Computed values

Formula & Symmetry & Functional & Bulk modulus [GPa] \\
\hline
Pd5CuSn2 & Pmm2 & PET-OMat-S (machine-learned potential) & 144 \\
Hf4NbC5 & R-3m & SevenNet-0 (machine-learned potential) & 262 \\